tetragonal Zr₂Ti₂GeSi [P4mm] was studied in vdW-DF-cx, where its density of states within about 0.2 eV of the Fermi energy equals 0.870 states/eV per atom. Within GGA-PBEsol, cubic V₆AgNi [Pm3̄] is found to have a density of states within about 0.2 eV of the Fermi energy of 1.517 states/eV per atom, a Voigt–Reuss–Hill shear modulus of 83.99 GPa, a Young's modulus (Voigt–Reuss–Hill average) of 221.2 GPa, a c11 of 358.2 GPa, a c12 of 122.7 GPa and a c44 of 66.79 GPa. trigonal ZrMoGeS₆ [P3m1] was studied in HSE, where its density of states within about 0.2 eV of the Fermi energy equals 0.108 states/eV per atom. cubic CaScZn₄ [F4̄3m] (in the CaYZn₄ lattice) was studied in N12, where its density of states within about 0.2 eV of the Fermi energy equals 0.547 states/eV per atom.